DFT results

Within r²SCAN+D3(BJ), LiScPdSn (F-43m) (remark: doubtful) is found to have a conduction-band effective mass of 1.05 m0.

Within PBEsol, a neutral zinc-on-palladium antisite (ZnPd) (next to 4 Mo and 8 Pd) in tetragonal MoPd6Zn (P4/mmm) (32-atom simulation cell) is found to have a near-Fermi-level density of states (DOS, window half-width ≈ 0.4 eV) of 0.603 states/eV per atom.

Pb substituting for Ga in LaGa (C2/c) (1 in 14) was studied in mBEEF, where its near-Fermi-level density of states (DOS, window half-width ≈ 0.4 eV) equals 0.898 states/eV per atom.

Within GW (G0W0 from r²SCAN), a neutral manganese-on-zirconium antisite (Mn_Zr) in rhombohedral MnV2ZrO6 (R3) (40-atom simulation cell) (remark: doubtful) is found to have a theoretical largest gap near EF of 0.876 eV and a theoretical highest occupied to lowest unoccupied eigenvalue gap of 0.876 eV.

Within vdW-DF-cx, a neutral vacant platinum site (VPt) (site 1 of 2) in monoclinic ordered Hf0.5Ti0.5PtSe4 (P2/m) (24-atom simulation cell) is found to have a near-Fermi-level density of states (DOS, window half-width ≈ 0.4 eV) of 0.395 states/eV per atom.

Zirconium-site vanadium in cubic magnesium hexafluorozirconate (1-in-4 replacement) was studied in mBEEF (remark: doubtful: it includes the strain energy of another functional's geometry), where its ΔE_sub equals 5.29 eV.

The (11-20) surface plane of rhombohedral SrPdNiZn (R3m) (4.3 Å thick film) was studied in r2SCAN, where its E_surf equals 1.10 J/m2.

A two-dimensional (2D) nanosheet of monoclinic ordered InTe0.5Se0.5 (Cm) (2-layer) was studied in rVV10 (remark: doubtful), where its IP equals 5.38 eV.

A neutral native oxygen interstitial (O_i) in triclinic La2ScFeO6 (P-1) (30-atom supercell, referenced to the pure elements) was studied in PBEsol (remark: not the ground state), where its formation energy E_f equals 1.09 eV.

The (110) surface plane of tetragonal HfAuAg (P4/mmm) (9.9 Å thick film) was studied in r²SCAN+SOC, where its electron work function equals 4.52 eV.

Within PBEsol, platinum-site iron (FePt) (site 3 of 5) in tetragonal Rh3Pt12Cu (P4/mmm) (4.17% Fe-doped) is found to have an a-axis length of 3.865 Å, a unit-cell edge length c of 15.48 Å, an avg. dopant–NN distance (12 neighbors) of 2.713 Å and a per-atom volume change ΔV/V0 of -0.505 %.

The (110) surface plane of monoclinic RbHgF2Br (P21/m) (7.8 Å thick film) was studied in r2SCAN, where its electron affinity (EA) equals 3.95 eV.

Within r2SCAN, the (001) surface plane of tetragonal TaNb2 (I4/mmm) (19.7 Å thick film) is found to have a near-Fermi-level density of states (DOS, window half-width ≈ 0.2 eV) of 1.173 states/eV per atom.

rhombohedral Lu8O8H5F3 (R3m) was studied in PBEsol, where its direction-averaged optical dielectric constant equals 4.376, its mean long-wavelength refractive index equals 2.092 and its linear birefringence (e-ray index minus o-ray index) equals -0.034.

tetragonal Li2VGeO5 (P4/nmm) was studied in PBEsol, where its maximum spin magnetic moment on a single atom equals 0.734 Bohr magnetons.

The (101) surface plane of tetragonal Ca3W2N6 (I4/mmm) (3.8 Å thick film) was studied in HISS+SOC (remark: doubtful: this k-mesh is coarse for a metal), where its IP equals 5.51 eV.